Zr2TiGe2 (P4/mbm) was studied in rev-vdW-DF2, where its density of states within about 0.4 eV of the Fermi level equals 0.861 states/eV per atom. Within optPBE-vdW, Ge1 Ni6 Pt1 (#187) is found to have a density of states within about 0.4 eV of the Fermi level of 1.486 states/eV per atom, a spin polarisation near the Fermi level of -18.24 % and a largest spin moment on one atom of 0.261 μB. Within optPBE-vdW, substitutional scandium on the calcium site in Ag1 Ca1 Zn4 (#216) (1 out of 4) is found to have a density of states within about 0.4 eV of the Fermi level of 0.431 states/eV per atom. Substitutional ruthenium on the iron site (6-fold site) in Fe3 O4 (#141) (1 out of 12) was studied in HISS, where its density of states within about 0.4 eV of the Fermi level equals 0.079 states/eV per atom, its spin polarisation near the Fermi level equals -100 %, its net spin moment of the cell equals 52 μB and its largest spin moment on one atom equals 4.258 μB. Within MS-PBEl, substitutional zinc on the gold site (next to 4 Au, 6 Pd and 2 Sc) in Au5 Pd5 Sc2 (#12) (1 out of 15) is found to have a density of states within about 0.4 eV of the Fermi level of 0.316 states/eV per atom. Within r2SCAN, Pb3Sn2HgTe6 (Pm) (remark: doubtful: the cells may differ in a second way, such as a distortion that only some of them made, so their differences needn't come from the stated change) is found to have a density of states within about 0.4 eV of the Fermi level of 0.153 states/eV per atom. Within PBEsol, a neutral Co vacancy (next to 4 B, 4 Co, 4 Fe and 3 Ni) in Fe4Co3NiB4 (Amm2) (36-atom cell) is found to have a density of states within about 0.4 eV of the Fermi level of 0.914 states/eV per atom, a spin polarisation near the Fermi level of -26.94 %, a net spin moment of the cell of 26.65 μB and a largest spin moment on one atom of 1.752 μB. SrPdZnGe2 (I-4m2) was studied in HSE06, where its density of states within about 0.4 eV of the Fermi level equals 0.268 states/eV per atom. The neutral zirconium vacancy (14-fold site) in In2 Mn1 Zr6 (#189) (calculated in a cell of 27 atoms) was studied in PBEsol, where its density of states within about 0.4 eV of the Fermi level equals 1.028 states/eV per atom. Within N12, substitutional tin on the indium site in In3 Te4 (#215) (1 out of 12) is found to have a density of states within about 0.4 eV of the Fermi level of 0.457 states/eV per atom. Substitutional mercury on the zinc site in Rh2 Ta1 Zn1 (#139) (1 out of 8) was studied in BEEF-vdW, where its density of states within about 0.4 eV of the Fermi level equals 0.353 states/eV per atom. Within PBEsol, Cr4GeSe8 (F-43m) is found to have a density of states within about 0.4 eV of the Fermi level of 0.343 states/eV per atom, a spin polarisation near the Fermi level of 59.99 % and a largest spin moment on one atom of 2.715 μB. Within r2SCAN-L, a neutral carbon interstitial in Ba1 P1 Pd1 (#198) (calculated in a cell of 24 atoms) is found to have a density of states within about 0.4 eV of the Fermi level of 0.446 states/eV per atom. Substitutional titanium on the zirconium site (site 3 of 4) in C1 Hf1 N4 Zr4 (#107) (1 out of 20) was studied in HSE06, where its density of states within about 0.4 eV of the Fermi level equals 0.238 states/eV per atom. Within PBEsol, a neutral calcium-on-gold antisite in Au1 Ca1 Ge1 Zn2 (#107) (calculated in a cell of 25 atoms) is found to have a density of states within about 0.4 eV of the Fermi level of 0.331 states/eV per atom. Within MS-PBEl, a neutral Ga vacancy in Zr4IrGa (I422) (24-atom cell) is found to have a density of states within about 0.4 eV of the Fermi level of 1.125 states/eV per atom. A neutral Sc vacancy in YScPd2 (Fm-3m) (32-atom cell) was studied in PBEsol, where its density of states within about 0.4 eV of the Fermi level equals 0.626 states/eV per atom. A neutral indium-on-magnesium antisite (site 3 of 3) in In1 Mg5 (#65) (calculated in a cell of 36 atoms) was studied in GAM, where its density of states within about 0.4 eV of the Fermi level equals 0.442 states/eV per atom. Within PBEsol, Ti3MoRh2 (P4/mmm) is found to have a density of states within about 0.4 eV of the Fermi level of 0.763 states/eV per atom. Within r2SCAN+SOC, C4 Hf1 Zr3 (#166) is found to have a density of states within about 0.4 eV of the Fermi level of 0.135 states/eV per atom. Within HSE06, the neutral aluminum vacancy in Al2 C4 Ta5 Ti1 (#164) (calculated in a cell of 48 atoms) is found to have a density of states within about 0.4 eV of the Fermi level of 0.259 states/eV per atom. Al substituting for As in Cu3AsS4 (P-43m) (1 in 4) was studied in PBEsol, where its density of states within about 0.4 eV of the Fermi level equals 0.438 states/eV per atom. Au5 Bi1 Mg1 (#123) was studied in vdW-DF-cx, where its density of states within about 0.4 eV of the Fermi level equals 0.352 states/eV per atom. Substitutional iridium on the cobalt site in Co1 Mo1 Ru10 (#148) (1 out of 4) was studied in AM05, where its density of states within about 0.4 eV of the Fermi level equals 1.102 states/eV per atom. A neutral tantalum-on-niobium antisite (next to 10 Co, 2 Cu, 3 Nb and 1 Ta) in Co6 Cu2 Nb3 Ta1 (#8) (calculated in a cell of 36 atoms) was studied in PBEsol, where its density of states within about 0.4 eV of the Fermi level equals 1.269 states/eV per atom. Within r2SCAN, the neutral palladium vacancy (next to 8 Pd and 4 Sb) in Pd6 Sb1 V1 (#123) (calculated in a cell of 32 atoms) is found to have a density of states within about 0.4 eV of the Fermi level of 0.684 states/eV per atom, a spin polarisation near the Fermi level of 44.43 %, a net spin moment of the cell of 7.95 μB and a largest spin moment on one atom of 1.985 μB. Within PBEsol, Co2PtPd (P4/mmm) is found to have a density of states within about 0.4 eV of the Fermi level of 1.196 states/eV per atom, a spin polarisation near the Fermi level of -64.41 % and a largest spin moment on one atom of 1.921 μB. Substitutional phosphorus on the boron site in B1 Pt6 Sb1 Sr2 (#166) (1 out of 4) was studied in HISS, where its density of states within about 0.4 eV of the Fermi level equals 0.311 states/eV per atom. La2 Pd1 Rh1 (#6) was studied in optB88-vdW, where its density of states within about 0.4 eV of the Fermi level equals 0.611 states/eV per atom. Substitutional copper on the gold site in Au1 Ga7 La2 (#115) (1 out of 4) was studied in PBEsol, where its density of states within about 0.4 eV of the Fermi level equals 0.314 states/eV per atom. Within r2SCAN, Co1 Fe8 Ni2 Pt5 (#2) (large pair separation) is found to have a density of states within about 0.4 eV of the Fermi level of 0.658 states/eV per atom, a spin polarisation near the Fermi level of -59.81 %, a net spin moment of the cell of 58.95 μB and a largest spin moment on one atom of 3.261 μB. Within PBEsol, a neutral As-on-Au antisite in SrAuAs (P-6m2) (24-atom cell) is found to have a density of states within about 0.4 eV of the Fermi level of 0.239 states/eV per atom.